Simulation summary

1. amorphous Si3N4 with 4.3 NH2 and 4.3 NH per nm², reaction N-[C6H12BO2]* + MoO2Cl2 → N-MoOCl2(O[C6H12BO2])* at a full inhibitor layer of pinacolborane (bound by HBpin + H* → BC6H12O2* + H2; 1.7 per nm²), 1.16 nm² cell, gas at 10 Pa: transition-state theory on r2SCAN+rVV10 (remark: not checked against measurements; its edge-sharing tetrahedra may be unusually reactive; one patch of a glass that a learned potential made; the product can fall back, so it assumes a further step that takes 1 s; the slab has a lower form; with estimated vibrations) log10(net TOF / s⁻¹) at 250 °C, without competing reactions -8.7, log10(net TOF / s⁻¹) at 400 °C, without competing reactions -10.0, log10(net TOF / s⁻¹) at 550 °C, without competing reactions -10.8
2. amorphous SiO2 with 4.1 OH per nm², reaction O-H* + MoCl5 → O-MoCl4* + HCl at a full inhibitor layer of phenylphosphonic acid (bound by PhPO3H2 + OH* → PC6H6O3* + H2O; 3.4 per nm²), 1.45 nm² cell, gas at 10 Pa: transition-state theory on rev-vdW-DF2//r2SCAN+rVV10 (remark: not checked against measurements; from a constrained structure, not a true saddle; one patch of a glass that a learned potential made; the final products' energy is unknown; the slab has a lower form; with estimated vibrations) log10(net TOF / s⁻¹) at 250 °C, without competing reactions -38.7, log10(net TOF / s⁻¹) at 400 °C, without competing reactions -30.2, log10(net TOF / s⁻¹) at 550 °C, without competing reactions -24.8
3. OH-terminated amorphous HfO2 (6.7 OH nm⁻²), reaction OH* + EtSH → SEt* + H2O (EtSH = ethanethiol), 1.19 nm² cell, gas at 10 Pa: transition-state theory on optB88-vdW//r2SCAN+rVV10 (remark: r2SCAN+rVV10 missed its lab check on sticking probabilities; an approximate top, which may be no true saddle; one patch of a glass that a learned potential made) log10(net TOF / s⁻¹) at 150 °C, without competing reactions 1.7, log10(net TOF / s⁻¹) at 250 °C, without competing reactions 2.1, log10(net TOF / s⁻¹) at 350 °C, without competing reactions 2.3, log10(net TOF / s⁻¹) at 450 °C, without competing reactions 2.4
4. bare Ru(0001) surface, reaction C5HF6O2* + H2O → Hhfac + OH* at a full inhibitor layer of hexafluoroacetylacetone (enol) (bound by Hhfac → C5HO2F6* + ½ H2; 2.5 per nm²), 1.57 nm² cell, gas at 10 Pa: transition-state theory on optB88-vdW//r2SCAN+rVV10 (remark: r2SCAN+rVV10 missed its lab check on layers' densities and losses; includes a rearrangement of the surface; the loss may only thin the layer) log10(net TOF / s⁻¹) at 150 °C, without competing reactions -5.3, log10(net TOF / s⁻¹) at 250 °C, without competing reactions -2.7, log10(net TOF / s⁻¹) at 350 °C, without competing reactions -1.0, log10(net TOF / s⁻¹) at 450 °C, without competing reactions -0.3